Q: What does transition-state theory on HSE06-D3(BJ)//r2SCAN+rVV10 give for the reaction H* + H* → H2(g) (recombinative desorption) at neighbouring atoms of two dimers in one row (Si-H and Ge-H) on otherwise clean silicon (001)-(2×1) surface (2.36 nm² cell) (remark: r2SCAN+rVV10 missed its lab check on barriers; the reference surface relaxed to a lower form)?
A: The log10 of the rate coefficient for crossing the barrier, in s⁻¹, at 400 °C is -0.6, the log10 of the rate coefficient for crossing the barrier, in s⁻¹, at 600 °C is 2.7, the log10 of the rate coefficient for crossing the barrier, in s⁻¹, at 800 °C is 4.7 and the log10 of the rate coefficient for crossing the barrier, in s⁻¹, at 1000 °C is 6.1.

Task: estimate the B2GP-PLYP-D3(BJ)//ωB97X-D3(BJ) result for the gas-phase ion-pair formation e⁻ + WCl5(NHMe2) → WCl5⁻ + HNMe2⁺ + e⁻ (remark: not checked against measurements).
Answer: thermodynamic threshold (T = 0 K) 6.35 eV

Q: What does r2SCAN+rVV10 give for an anatase cell of 8 TiO2 units with 1 Zn and 2 Ta occupying Ti positions (lowest arrangement found, stress-free, space group Cm) (remark: not checked against measurements)?
A: The average bond length dav of Ta is 1.972 Å, the smallest nearest-neighbor distance around Ta is 1.910 Å, the effective coordination number (ECoN) of Ta is 5.8, the maximum deviation of tantalum from its ideal crystallographic position is 0.07 Å, the average bond length dav of Ti is 1.947 Å and the smallest nearest-neighbor distance around Ti is 1.858 Å.

Q: What does r2SCAN meta-GGA give for a Zn atom (neighbours O at 1.98, 2.07, 2.08 and 2.15 Å; H at 1.75 Å; nearest metal In at 2.97 Å; 1.75 Å from the defect) at an O vacancy holding two H (charge 0; as two H on metals; the missing O was bonded to 2 In and 1 Ga; nearest metals Ga at 1.8 Å, In at 2.1 Å, Zn at 3.0 Å, In at 3.2 Å and Zn at 3.4 Å) in amorphous In-Ga-Zn oxide (In:Ga:Zn = 5:1:6) (remark: such values missed their lab check; a learned potential made the glass; includes a lasting rearrangement of the glass)?
A: The electric quadrupole interaction constant C_Q(⁶⁷Zn) is -5.2 MHz and the electric-field-gradient (EFG) asymmetry η is 0.80.

Q: What does r2SCAN+rVV10 give for the reaction Si-N + H2O → Si-OH + H-N of one molecule with one Si-N bond in non-crystalline Hf2Si2O5N2 (at one 1.69 Å bond picked as typical, with the attacked Si bonded to 3 O and 1 N, and the leaving N to 2 Si and 1 Hf at angles of 121° and 139° to the bond) (remark: barely checked against measurements; a learned potential made the glass; probably about 0.2 eV too low, to judge by coupled cluster on molecules; the search is unsure in glasses with a metal; the attacked bond doesn't fully break)?
A: The barrier height ΔE‡ relative to the infinitely separated molecule and glass is 2.01 eV.

Q: What does scalar-relativistic r2SCAN give for a two-atom system of uncharged Cr and Sb in free space (lowest electronic state found, positive if the Sb end is positive)?
A: The permanent dipole moment (PDM) at R = 2.2 Å is -3.56 D and the permanent dipole moment (PDM) at R = 2.4 Å is -3.65 D.

Task: estimate the RPBE//r2SCAN+rVV10 result for the reaction Ru(EtCp)(NC4H4) → Ru(EtCp)* + NC4H4* (Ru(EtCp)(NC4H4) = (ethylcyclopentadienyl)(pyrrolyl)ruthenium) on clean Ru(0001) surface (1.01 nm² cell) (remark: r2SCAN+rVV10 missed its lab check on barriers; a higher saddle may lie on the way; crowded by its periodic images).
Answer: energy of the transition state with respect to the separated reactants -0.62 eV

Q: What does r2SCAN+rVV10 give for an unsupported 6-cation-layer (100) slab cleaved from ferroelectric o-Hf0.5Zr0.5O2 (Pca21) (polar axis c, Hf and Zr in alternate planes, with 1 H2O taken up on each face per 26 Å² cell) (remark: not checked against measurements)?
A: The average M–O_2c bond length on the positive polar face is 2.00 Å, the mean Bader charge qB of μ_2-O at the surface on the positive side of the polarization is -1.25 e, the average M–O_3c bond length on the positive polar face is 2.14 Å, the mean Bader charge qB of μ_3-O at the surface on the positive side of the polarization is -1.35 e, the avg. OH–cation bond length (CN 2, positive polar face) is 2.15 Å and the average QTAIM charge of OH with 2 cation neighbors at the surface with positive polarization charge is -0.68 e.